Calculations on a Ga atom (neighbours O at 1.87, 1.88 and 1.97 Å; nearest metal Zn at 3.06 Å; 1.84 Å from the defect) with the most spin in its sphere at an O vacancy (charge +1; the missing O was bonded to 1 In, 1 Ga and 2 Zn; nearest metals Ga at 1.8 Å, Zn at 1.9 Å, In at 2.5 Å, Zn at 2.8 Å and Ga at 3.6 Å) in melt-quenched amorphous InGaZnO4 (quench rate 3 K/ps) with HSE06 on r2SCAN geometries (remark: a learned potential made the glass; it may ionize in a larger cell; this form is never the stable one in HSE06) yield a Ns↑ − Ns↓ in the atom's PAW sphere of 0.133 electrons, an atomic p spin population (PAW sphere) of 0.087 electrons and a d-orbital spin population in the atom's PAW sphere of 0.010 electrons.
With scalar-relativistic CCSD(T), we obtain for the Be–Al pair (neutral atoms, isolated) (lowest-energy state found, with respect to the isolated atoms) (remark: not checked against measurements) an E_int at R = 0.6 Å of 107.8 eV, an E_int at R = 0.7 Å of 67.22 eV, an E_int at R = 0.8 Å of 44.62 eV, an E_int at R = 0.9 Å of 31.26 eV, an E_int at R = 1 Å of 22.73 eV and an E_int at R = 1.1 Å of 16.78 eV.
Calculations on a free-standing (0001) film of 6 cation layers cut from hexagonal (P-3m1) La2O3 (indexing cell: 3.9 × 3.9 × 6.1 Å, adsorbates: none) with r2SCAN+rVV10 (remark: not checked against measurements; the k-mesh can miss a band edge) yield an average ionization potential of the two surfaces of 5.72 eV, an electron affinity χ (two-surface average) of 1.33 eV and a calculated Eg (counting any surface states) of 4.4 eV.
Calculations on the As–Rb pair (neutral atoms, isolated) (lowest-energy state found, with respect to the isolated atoms) with scalar-relativistic PBE0 (remark: not checked against measurements) yield an E_int at R = 0.7 Å of 612.1 eV, an E_int at R = 0.8 Å of 367.3 eV, an E_int at R = 0.9 Å of 234.0 eV, an E_int at R = 1 Å of 154.6 eV, an E_int at R = 1.1 Å of 103.9 eV and an E_int at R = 1.2 Å of 70.01 eV.
With ωB97M-V/SMD//B3LYP-D4, we obtain for the aqueous cleavage of the Si-O bond of Si(CH3)3-OSi(CH3)2(OSi(CH3)3) by OH⁻ (3 further explicit waters, etchant at 1 mol/L, associative path) (remark: this method missed its lab check) a gas-phase electronic contribution to the activation free energy at 25 °C of -59.2 kJ/mol, a continuum solvation correction ΔΔG_solv to the free-energy barrier at 25 °C of 68.8 kJ/mol, a zero-point vibrational energy (ZPVE) contribution to the Gibbs energy of activation at 25 °C of 15.0 kJ/mol, a thermal enthalpy part of the Gibbs energy barrier at 25 °C of -3.0 kJ/mol and an entropic contribution (−TΔS‡) to the Gibbs free energy of activation at 25 °C of 62.0 kJ/mol.
Calculations on the reaction AlCl2* + CuI* → AlCl2I* + Cu* on Al-terminated θ-CuAl2(001) with rev-vdW-DF2 (remark: this method puts whole depositions too far uphill; the surface itself rearranges) yield a reaction energy relative to isolated adsorbed species, without coadsorbate interactions of 0.18 eV.
Calculations on the gas-phase dissociative electron attachment e⁻ + AsH2I → AsHI + H⁻ with r2SCAN-D4//ωB97X-D3(BJ) (remark: not checked against measurements) yield a thermodynamic threshold energy at 0 K of 2.15 eV.
Calculations on an O atom (bonded to 2 In and 2 Ga; 2.91 Å from the defect) at interstitial H (charge -1; as a hydroxyl; nearest metals Ga at 2.4 Å, Ga at 2.4 Å, Ga at 2.6 Å, In at 2.9 Å and In at 3.1 Å) in amorphous In-Ga-O with In:Ga = 1:1 with LAK on r2SCAN geometries (remark: such values missed their lab check; a learned potential made the glass; it may ionize in a larger cell; metals trap two of the electrons, and in HSE06 such forms are almost never as stable as charge +1; includes a lasting rearrangement of the glass) yield an electric quadrupole coupling constant C_Q of the O-17 nucleus of 2.71 MHz.